DFT results

Ge3 La4 Sn1 (Cm, monoclinic), biaxially strained by -3% in the (010) plane, cell otherwise fixed by PET-OMat-S (machine-learned potential) => strain energy Es 24.02 meV atom⁻¹, mean in-plane stress σ∥ (positive = tensile) -4.702 GPa
Pb2 S1 Se3 Sn2 (Pmm2, orthorhombic), +1.5% strain applied along the [010] axis by WC => strain energy Es 2.539 meV atom⁻¹, uniaxial stress σ (positive in tension) 1.953 GPa